Calculated properties

crystal	system	method	total Bader charge summed over the adsorbate atoms, net of nuclear charge [e]	work function shift upon adsorption [eV]
(benzene)(1,3-cyclohexadiene)ruthenium adsorbed on Ru(0001), with a full layer of H in fcc hollows	molecular adsorbate, areal density 0.99 nm⁻²	r²SCAN+rVV10	0.15	-0.58